Calculated properties

güggenite (Cu2MgO3), (0 1 0) slab, film thickness 14.0 Å by PBEsol → surface energy per unit area 1.4 J/m2
NaLi3O4 (Cm) by PBEsol → formation enthalpy -1.3 eV/atom
HfS (1 1 0) (I41md), film thickness 17.9 Å by HLE16 → ionisation energy 3.5 eV
La2PTe (R3m), neutral interstitial Te (Te_i), 28-atom supercell by r2SCAN → largest displacement of a host atom 2.848 Å
MgY2 (0 0 1) (Cmcm), film thickness 10.8 Å by HSE06 → computed bandgap 0.0 eV
Pd7GaAs2 (I4/mmm) by PBEsol → lowest ω_opt(Γ) (< 0 if imaginary) 72.55 1/cm
NiPTa4 (1 0 1) (P4/mcc), film thickness 5.7 Å by LDA → electron work function 3.9 eV
tetragonal SiU3 (1 0 1), film thickness 9.7 Å by r2SCAN+SOC → electron work function 3.6 eV